DFT results

compound  symmetry  functional  B0 [GPa]
tetragonal SnHgAgCuSe4  I-4, #82  PBEsol  58